Simulation summary

r2SCAN meta-GGA run on Pt3SrGe (P4/nmm) finished: plasma frequency = 3.16 eV, root-mean-square Fermi velocity = 5.15 ×10⁵ m/s, ρ0 × λ = 27.9 ×10⁻¹⁶ Ω m², lowest plasma frequency ωp = 2.73 eV, maximum plasma energy ħω_p = 3.88 eV, product of bulk resistivity and mean free path (ρ0λ) along the optimal axis = 19.5 ×10⁻¹⁶ Ω m²
r2SCAN meta-GGA run on HfSrSiO5 (C2/c) finished: bandgap (r2SCAN, SOC not included) = 5.34 eV
r2SCAN meta-GGA run on PdRu3Y2 (R-3m) finished: volume-normalized absorption cross section of a small nanosphere in water (400–700 nm) = 12 μm²/μm³, volume-normalized absorption cross section of a small nanosphere in water (700–1350 nm) = 2.6 μm²/μm³
r2SCAN+U+rVV10 run on K3Fe2Br8 (P-1) finished: density of states at the Fermi energy = 0.65 per eV per atom